Relaxed structures from a DFT study of Ba on Hf's site next to interstitial Cu in HfO2 (P21/c)

They can include metastable forms, forms that only their symmetry keeps from distorting, and reference structures, such as a clean host or a free molecule. Many lattices were held, and may come from another functional. Learned potentials proposed many of the starting structures, and made any amorphous part.

A supercell with the defect (1 Ba, 1 Cu, 47 Hf and 96 O atoms, charge -3), relaxed in r2SCAN:
145
Lattice="-4.2489 10.3633 -5.2169 4.2489 10.3633 5.2169 11.0918 -5.1816 -5.2374" pbc="T T T"
Hf 7.677 5.392 -8.949
O 6.125 6.537 -7.955
O 6.629 3.842 -7.737
O 6.633 9.039 -7.73
O 8.463 0.844 -7.03
O 3.355 6.009 -7
O 8.407 6.064 -7.036
O 8.398 11.106 -6.893
Hf 5.096 4.966 -6.756
Hf 5.07 10.147 -6.711
Hf 7.332 2.376 -6.311
Hf 2.191 7.55 -6.313
Hf 7.27 7.59 -6.315
O 3.955 3.412 -6.09
O 9.023 3.425 -6.062
O 9.034 -1.714 -6.044
O -1.199 8.633 -6.047
O 3.924 8.578 -6.025
O 9.015 8.615 -6.028
O 10.823 -3.94 -5.362
O 0.64 6.434 -5.378
O 10.813 6.565 -5.368
O 10.814 11.633 -5.353
O 5.73 1.244 -5.347
O 5.72 6.443 -5.341
O 0.623 11.587 -5.317
O 5.685 11.602 -5.264
O 10.642 1.11 -5.192
O 1.143 9.088 -5.166
O 6.234 3.937 -5.136
O 11.069 4.205 -5.052
O 6.227 9.111 -5.116
O 7.998 1.755 -4.38
O 2.9 6.937 -4.361
O 8.026 6.929 -4.41
O -2.191 12.053 -4.403
O 8.016 12.145 -4.403
O 2.911 12.14 -4.345
Hf 9.784 -2.334 -4.151
Hf 4.708 2.79 -4.155
Hf -0.495 7.991 -4.162
Hf 9.758 8.008 -4.151
Hf 9.751 13.163 -4.169
Hf 9.827 2.791 -4.074
Hf 4.641 7.988 -4.122
Hf -0.482 13.184 -4.115
Hf 4.676 13.159 -4.118
Hf 6.887 0.222 -3.693
Hf 1.774 5.355 -3.706
Hf 6.872 5.397 -3.706
Hf 11.915 5.471 -3.687
Hf 1.729 10.581 -3.718
Hf 6.887 10.599 -3.72
Hf 11.98 10.576 -3.706
Hf 6.885 15.766 -3.709
Hf 11.967 0.309 -3.644
O 3.566 4.305 -3.535
O 8.619 9.55 -3.46
O 8.616 14.716 -3.468
O 8.572 -0.879 -3.408
O 8.534 4.319 -3.402
O -1.818 9.417 -3.419
O 3.477 9.527 -3.438
O 3.539 14.696 -3.422
O 0.068 6.405 -2.888
O 0.446 9.263 -2.754
O 5.295 1.33 -2.718
O 5.282 6.525 -2.73
O 10.393 6.578 -2.716
O 5.329 11.722 -2.699
O 10.408 11.707 -2.743
O 0.18 11.776 -2.704
O 5.323 16.872 -2.741
O 10.181 1.313 -2.578
O 5.817 -1.361 -2.518
O 0.667 3.792 -2.523
O 5.823 3.821 -2.505
O 10.914 9.046 -2.515
O 5.842 9.061 -2.548
O 0.717 14.234 -2.49
O 5.829 14.207 -2.487
O 10.736 4.005 -2.389
O 2.501 5.72 -1.863
O 2.51 0.837 -1.774
O 12.738 6.043 -1.811
O 7.574 6.083 -1.818
O 7.61 11.205 -1.793
O 2.559 16.404 -1.779
O 7.537 0.796 -1.728
O 2.445 11.11 -1.73
Hf 4.254 -0.227 -1.531
Hf 4.242 4.936 -1.547
Hf -0.857 4.99 -1.513
Hf 9.25 4.995 -1.47
Hf -0.988 10.199 -1.537
Hf 4.287 10.198 -1.542
Hf 9.354 10.156 -1.539
Hf -0.914 15.313 -1.518
Hf 4.259 15.323 -1.516
Hf 11.488 2.401 -1.151
Hf 1.33 2.376 -1.073
Hf 6.425 2.367 -1.063
Hf 6.441 7.606 -1.11
Hf 11.565 7.575 -1.093
Ba 1.401 7.734 -1.141
Hf 1.317 12.745 -1.096
Hf 6.466 12.743 -1.083
Hf 1.328 17.894 -1.085
O 13.269 3.456 -0.881
O 3.654 8.475 -0.882
O 8.232 8.603 -0.857
O 3.107 3.359 -0.835
O 8.139 3.44 -0.788
O 3.078 13.785 -0.836
O 5.043 6.365 -0.112
O 10.006 6.455 -0.114
O 4.879 11.618 -0.094
O 0.29 3.887 0.102
O 5.368 3.887 0.136
O 10.443 3.937 0.147
O 10.508 9.122 0.094
O 0.245 14.321 0.099
O 5.368 14.261 0.103
O 0.219 19.47 0.077
O 5.66 9.148 0.169
O 7.237 6.913 0.828
O 12.299 6.926 0.802
O 2.04 12.112 0.817
O 7.205 12.107 0.808
O 2.034 17.259 0.789
O 2.538 6.563 0.869
Hf 4.041 7.92 1.044
Hf 8.932 7.991 1.073
Hf 3.778 13.16 1.092
Hf 6.066 5.362 1.532
Hf 6.059 10.603 1.541
O 2.69 9.535 1.648
Cu 1.537 7.983 1.816
O 7.801 9.531 1.791
O 2.577 14.64 1.79
O 2.573 4.219 1.881
O 4.549 6.489 2.545
O 4.437 11.675 2.5
O 4.959 9.018 2.72
Hf 3.376 10.146 3.675
